When Au3O4 (#14) is calculated with r2SCAN, the density of states N(E) averaged over approximately EF ± 0.4 eV is 0.363 states/eV per atom.